crystal & symmetry & case & functional & remark & result \\
\hline
THF⁺ + W(CO)$_4$ + 2 e⁻ channel of gas-phase electron-impact ionization of W(CO)$_4$(thf) & - & thf: tetrahydrofuran & r2SCAN-D4//ωB97X-D3(BJ) & not checked against measurements & thermochemical threshold energy at 0 K 10.50 eV \\
gas-phase ligand exchange Pt(CH$_3$)$_2$(cod) + SiH(CH$_3$)$_3$ → PtH(CH$_3$)(cod) + Si(CH$_3$)$_4$ & - & cod: 1,5-cyclooctadiene & r2SCAN-D4//ωB97X-D3(BJ) & not checked against measurements; part of the path wasn't followed, so the barrier may be higher & transition-state enthalpy at 298 K (relative to the separated reactants, singlet path, step 2 of 2) 86.7 kJ/mol \\
interstitial Be in amorphous Ru$_{50}$Ta$_{50}$ & - & relaxation started from the biggest holes in the network, averaged over sites & r2SCAN & this method missed its lab check; a learned potential made the glass; single hops understate the barrier to diffusion & barrier of the easiest single hop 1.26 eV \\
exit-channel complex of the gas-phase SiF$_3$CH$_2$CH$_3$ + Zn(C$_2$H$_5$)$_2$ → SiF$_2$(CH$_2$CH$_3$)$_2$ + Zn(C$_2$H$_5$)F ligand exchange & - & singlet state & PW6B95-D3(BJ)//ωB97X-D3(BJ) & not checked against measurements & enthalpy at 298 K relative to the separated reactants -5.3 kJ/mol \\
(100)-oriented AgCl surface & - & reaction Ag(DME)* + Cl* → Ag vacancy + AgCl(DME)(g) (DME = 1,2-dimethoxyethane) at a top Ag atom (originally bonded to 4 Cl), simulation cell with a 1.81 nm² cross-section parallel to the surface & rev-vdW-DF2//r2SCAN+rVV10 & not checked against measurements; the whole slab distorted, so it may not be the real surface & desorption energy of the etch product 1.98 eV \\
SiO$_2$ on Si$_{0.75}$Ge$_{0.25}$(110) biaxially strained to the Si lattice constant & - & Si atom (bonded to 3 O at 1.58 to 1.62 Å and 1 Cl at 2.00 Å; bonded to the added Cl; 4.2 Å into the amorphous SiO2 from the interface) at a Si dangling bond (backed by three O) with added Cl (charge 0; 4.6 Å into the amorphous SiO2 from the interface) in a stack & PBEsol ΔSCF on HSE06 geometries & atoms' shifts narrowly missed their lab check; one small model of the interface; the frozen core made Si's shifts 12% too large in test molecules; includes this model's interface dipole & core-level Si 2p binding-energy shift (relative to the mean line inside the Si0.75Ge0.25 without the defect) 3.38 eV; initial-state part of the Si 2p shift (relative to the mean line inside the Si0.75Ge0.25 without the defect) 1.25 eV; final-state (screening) part of the Si 2p shift (relative to the mean line inside the Si0.75Ge0.25 without the defect) 2.13 eV \\
the aqueous cleavage of the Si-As bond of SiH2(OH)-AsH2 (a cluster model of arsenic-doped silicon) by NH2O⁻ & - & 3 further explicit waters, etchant at 1 mol/L, associative path & ωB97M-V/SMD//B3LYP-D4 & this method missed its lab check; in ωB97M-V/SMD it lies below a neighboring minimum, so is no barrier from that side & Gibbs energy of the second transition state relative to the separated reactants (Si-As breaks, 25 °C) -14.7 kJ/mol \\
β-Si3N4 & P63/m & Sc on Si's site, charge 0, spin 1/2, about Cs symmetry, nucleus: N with 3 Si at 1.71 to 1.74 Å, 2.74 Å from the atom with the most spin, mean of 2 alike & HSE06 & - & principal ¹⁴N hyperfine value (smallest in size) -1.09 MHz; principal ¹⁴N hyperfine value (middle in size) -1.10 MHz; principal ¹⁴N hyperfine value (largest in size) 3.19 MHz; core-polarization part of the isotropic ¹⁴N hyperfine coupling -1.24 MHz \\
amorphous Al$_2$O$_3$/amorphous In$_3$GaZn$_2$O$_8$ heterostructure & - & Al atom (bonded to 3 O at 1.71 to 1.77 Å and 1 N at 1.91 Å; bonded to the added N; 0.4 Å into the amorphous Al2O3 from the interface) at an O vacancy with added N (charge +3; spin moment 2 μB; 1.1 Å into the amorphous In3GaZn2O8 from the interface) in a stack & HSE06 ΔSCF & atoms' shifts narrowly missed their lab check; one small model of the interface; the mean of any spin-split line; includes a wider rearrangement of the stack; atoms move off their sites; the frozen core made Al's shifts 12% off in test molecules & core-level Al 2p binding-energy shift (relative to the same atom without the defect) 1.08 eV \\
volume diffusion of silver in rhodium & - & - & r2SCAN & this method missed its lab check & activation energy including any defect formation 3.45 eV \\
3C-silicon carbide & F$\bar{4}$3m, cubic & fluorine atom occupying a carbon lattice site (FC), total magnetic moment 1 μB for q = +2 and 0 μB for q = +1 & DD-r2SCAN & one vibration describes it poorly; from an extrapolated curve; such barriers missed their lab check, and real ones can be far lower & classical capture barrier from the configuration-coordinate curves (hole capture at charge +1) 0.03 eV \\
hafnia (HfO$_2$) & Pca2$_1$, orthorhombic & yttrium–zirconium complex (YHf–ZrHf), charge 0, spin 1/2, about C1 symmetry, nucleus: O with 2 Hf at 2.02 to 2.13 Å and 1 Y at 2.43 Å, 2.35 Å from the atom with the most spin & HSE06 & the electron may be partly the host's own & isotropic ¹⁷O hyperfine coupling a -41.4 MHz; axial ¹⁷O hyperfine coupling b (A∥ = a + 2b) -58.0 MHz; quadrupole coupling eQVzz/h of ¹⁷O -5.95 MHz; field-gradient asymmetry η 0.50; net spin on the atom (in its Voronoi cell) 0.359 electrons; net s spin on the atom (in its PAW sphere) 0.008 electrons \\